{"formula": "Ge2Sb4Se3", "sg": "R-3m", "xc": "r2SCAN+D4", "compression modulus [GPa]": 32}
{"formula": "Mg5VO6", "sg": "P4/mmm, no. 123", "xc": "r2SCAN", "compression modulus [GPa]": 172}
{"formula": "Mn8Co16Si7As", "sg": "Fm-3m, no. 225", "xc": "r2SCAN", "compression modulus [GPa]": 234}
{"formula": "Ba2ZnMoO6", "sg": "R-3m, no. 166", "xc": "r2SCAN", "compression modulus [GPa]": 123}
{"formula": "CoPd5Ge3", "sg": "R3m, no. 160", "xc": "r2SCAN", "compression modulus [GPa]": 163}
{"formula": "Ni2AlO4", "sg": "P4332, no. 212", "xc": "r2SCAN", "compression modulus [GPa]": 220}
{"formula": "Li2MgIn2VO6", "sg": "C2/m, no. 12", "xc": "r2SCAN+U", "compression modulus [GPa]": 130}
{"formula": "TiNbMn3Fe", "sg": "P63mc, no. 186", "xc": "r2SCAN", "compression modulus [GPa]": 132}
{"formula": "Ni3Mo5Cl24", "sg": "P-31m", "xc": "r2SCAN+U+rVV10", "compression modulus [GPa]": 16}
{"formula": "ZnAl2Se4", "sg": "P-42c, no. 112", "xc": "r2SCAN", "compression modulus [GPa]": 20, "expt.": "ZnAl2Se4 (defect chalcopyrite, I-4): bulk modulus 43.7 GPa (second-order Birch-Murnaghan fit, high-pressure X-ray diffraction)"}
{"formula": "Co2Be9Ge", "sg": "P-4m2, no. 115", "xc": "r2SCAN", "compression modulus [GPa]": 160}
{"formula": "NaAg2Fe5S9", "sg": "P21, no. 4", "xc": "r2SCAN", "compression modulus [GPa]": 37}
{"formula": "Fe4GeSi4", "sg": "P4mm, no. 99", "xc": "r2SCAN", "compression modulus [GPa]": 225}
{"formula": "Fe4Co3Ni", "sg": "Im-3m, no. 229", "xc": "PBEsol", "compression modulus [GPa]": 216}
{"formula": "SiPN3", "sg": "Cc", "xc": "r2SCAN", "compression modulus [GPa]": 148}
{"formula": "MnFeF5", "sg": "P21/c, no. 14", "xc": "r2SCAN+U", "compression modulus [GPa]": 68}